Compound	System	Functional	Remark	Relative energy (on-surface fluorine taken as zero) [eV]
F at a subsurface interstitial site of Ru(0001)	weakest-bound of 3 F_ads per cell (5.2 nm⁻²) taken to its lowest-energy site with depth between 2.15 and 4.3 Å, the rest remaining F_ads	rev-vdW-DF2	this method missed its lab check on pure metals; metastable, as a structure with a displaced host atom lies lower	6.34
F at a subsurface interstitial site of Rh(100)	weakest-bound of 6 F_ads per cell (10.4 nm⁻²) taken to its lowest-energy site with depth between 2.15 and 4.3 Å, the rest remaining F_ads	RPBE on rescaled rev-vdW-DF2 geometries	the same calculation in rev-vdW-DF2 missed its lab check on pure metals	4.53